ordered Zr2CS0.5Se0.5 (space group P-6m2, no. 187) by HSE03+SOC => calculated bandgap energy 0.00 eV